compound & space group & system & method & remark & result \\
\hline
H transport along the coincidence interface of Cu(111) with TaN(0001) of WC type, N-terminated & - & near-coincidence 4:3 cell, rotated through 30°, TaN layer under -0.6% and -0.6% in-plane strain & RPBE & the same calculation in r2SCAN missed its lab check; an idealized interface & E_seg relative to the most stable bulk Cu site (negative = bound) -0.57 eV \\
substitutional copper (Cu_Ga) near the interface in an amorphous Al2O3-on-InGaZnO4 stack, both layers amorphous & - & layer: amorphous InGaZnO4, distance from interface 2: 0.5 Å, bonded atoms: 5 O & TASK & one site in one model & (0/-1) charge transition level above the a-InGaZnO4 VBM 1.12 eV \\
hydroxylated α-cristobalite SiO2(101) (single silanols, 4.9 OH/nm²) & - & band of the rock of CH3 bonded to Si (the highest in wavenumber of 3 such; 3 modes per cell) at the reacting site before the step O-SiMe3* + GaMe3 → O-GaMe2* + SiMe4 (earlier: SiMe3(NMe2) binds at O-H and loses NMe2 as HNMe2), cell area 1.6 nm² & r2SCAN+rVV10 & - & relative contribution of the named vibration to the band 69 % \\
amorphous indium gallium zinc oxide with an atomic ratio of In:Ga:Zn = 1:1:2 & - & Zn atom (bonded to 4 O; 3.70 Å from the defect) at an O vacancy (charge 0; the missing O was bonded to 1 Ga and 3 Zn; nearest metals Ga at 1.4 Å, Zn at 1.7 Å, Zn at 1.7 Å, Zn at 2.3 Å and Zn at 3.3 Å) & r2SCAN & such values missed their lab check; a learned potential made the glass; the sign means little, as η is near 1 & ⁶⁷Zn quadrupolar coupling constant C_Q 11.0 MHz; EFG tensor asymmetry 0.95 \\
Ru(0001) with 1 ML of H in fcc sites & - & C atom (bonded to 3 H and Al) of intact adsorbed AlMeCl2, surface coverage 0.99 nm⁻² & r2SCAN ΔSCF on r2SCAN+rVV10 geometries & not checked against measurements & core-level C 1s binding-energy shift (relative to C bonded to 3 H and Al in gaseous AlMeCl2, after adding the adsorbate-free surface's work function) -2.81 eV; initial-state part of the C 1s shift (relative to C bonded to 3 H and Al in gaseous AlMeCl2, after adding the adsorbate-free surface's work function) -0.93 eV; final-state (screening) part of the C 1s shift (relative to C bonded to 3 H and Al in gaseous AlMeCl2, after adding the adsorbate-free surface's work function) -1.88 eV \\
a-In-Zn-O (cation ratio In:Zn = 1:2) & - & O atom (neighbours Zn at 1.97 Å (which has 4 O), Zn at 2.03 Å (4 O), In at 2.11 Å (5 O), In at 2.31 Å (6 O); 2.23 Å from the defect) at an O vacancy (charge +2; the missing O was bonded to 2 In and 2 Zn; nearest metals Zn at 1.7 Å, In at 2.2 Å, In at 2.3 Å, Zn at 2.9 Å and Zn at 3.2 Å) & HSE06 on r2SCAN geometries & such values missed their lab check; a learned potential made the glass & C_Q (e²qQ/h) of ¹⁷O 1.97 MHz; EFG tensor asymmetry 0.76 \\
bare, unpassivated (001) surface of the monoclinic polymorph of HfO2 & - & surface Hf atom (bonded to 5 O, and to Cl of the adsorbate; 0.6 Å below the adsorbate-free surface's top heavy atom) beside intact adsorbed HfCl4, surface coverage 0.95 nm⁻² & HSE06 ΔSCF on r2SCAN+rVV10 geometries & its lab check passed, but had no case like this; the surface is metastable, as it has a lower form; partly dissociated, with a bond stretched by over 18%; its calibration, in a metal, may not carry over; a bond of the surface opens; less sure for a transition metal in a compound & Hf 4f7/2 core-level binding energy (CLBE, from the surface's pre-adsorption vacuum level, aligned to one measured peak) 22.33 eV \\
Re & P63/mmc & C_i migration, fast-diffusion direction, which lies in the (001) plane, CH4/H2 atmosphere at 1 bar per gas, dilute-limit model excluding compound formation & PBEsol + harmonic transition-state theory on rescaled r2SCAN geometries and vibrations & the same calculation in r2SCAN missed its lab check on diffusivities; beyond the dilute limit, so only a formal value & log10 P (permeability in atoms/m/s, T = 800 °C) 10.9 \\
ordered Ga0.25Al0.75P & P-43m & cadmium on the aluminum site, chemically ordered alloy & HSE06 & not converged with the cell's size; not checked against measurements & (1−/0) thermodynamic transition level above the valence band edge 0.20 eV; (1−/0) thermodynamic transition level below the conduction band edge 2.10 eV \\
the reaction (EtCp)* → cyclo[C(CHCH3)CHCHCHCH]* + H* on Co/Si-terminated CoSi2(110) & - & - & rev-vdW-DF2 & this method missed its lab check & ETS − EIS, with the adsorbed reactant as initial state 0.14 eV \\
bare Pt(111) & - & surface Pt atom (bonded to 9 Pt, and to O of the adsorbate; 0.1 Å above the adsorbate-free surface's top heavy atom; one of 3 alike) beside reacted H2O2 (split into 2 × OH (on Pt)), coverage 0.94 per nm² & RPBE ΔSCF on r2SCAN+rVV10 geometries & other products may be lower & EB(Pt 4f7/2) (EF = 0, calibrated to one experimental line) 71.17 eV; platinum 4f7/2 core-electron binding energy shift (ΔCEBE) from the same level in the substrate 0.11 eV \\
polar orthorhombic (Pca21) HfO2 with Y on 6.25% of the cation sites and compensating vacancies on 1.56% of the O sites & - & (001)-oriented film at -3% epitaxial strain, biaxial, one Hf30Y2O63 special quasirandom structure, uniform switching in which polar layers become spacers and vice versa & LDA & the same calculation in r2SCAN+rVV10 missed its lab check; real films switch at far lower fields & intrinsic switching field from the maximum slope of the energy path, forward 13.2 MV/cm; intrinsic coercive field from the maximum slope of the switching path, backward 10.2 MV/cm \\
(001)-oriented polar orthorhombic Hf0.5Zr0.5O2 (space group Pca2_1) between short-circuited tantalum-terminated TaN(111) electrodes & - & 8 cation planes thick, ordered alloy, rock-salt TaN strained to fit the film, abrupt single-domain model, polarization counted from cubic fluorite, with 1 O removed for each outermost cation at its top interface, polarized toward the top interface & r2SCAN+rVV10 & not checked against measurements & average out-of-plane polar cation–anion displacement in the bulk 0.29 Å \\
Al(CH3)2ClF* → Al(CH3)2F* + Cl* on Al/Ru-terminated RuAl(110) & - & - & rev-vdW-DF2 & this method missed its lab check; an adsorbate has partly split & ETS − EIS, with the adsorbed reactant as initial state 0.05 eV \\
bare (0001) surface of β-Si3N4 & - & band of the torsion of CH3 bonded to N (mixed with the skeletal bend at Si bonded to three C and N; one mode per cell) at the reacting site after the step SiMe3(NMe2) → SiMe3* + NMe2*, cell area 1.5 nm² & r2SCAN+rVV10 & such values missed their lab check in r2SCAN+rVV10; the product may have lower forms; less sure, as it couples to atoms that were held & vibrational frequency in the harmonic approximation 363 cm⁻¹ \\
oxidation of GeH3-H at the Ge-H bond by aqueous H2O2 in the presence of HF & - & concerted oxidation pathway, 3 extra explicit waters, 1 mol L⁻¹ pre-associated etchant & DLPNO-CCSD(T)/CBS//B3LYP-D4 plus ωB97M-V/SMD solvation & this method missed its lab check; the change with temperature is unreliable; B3LYP-D4 and ωB97M-V disagree, so the saddle may be misplaced; ωB97M-V's barriers for Ge and SiGe are far above those from measured etch rates & per-bond log10 TST rate (rate in s⁻¹) for 1 M preassociated etchant at T = 80 °C -8.2 \\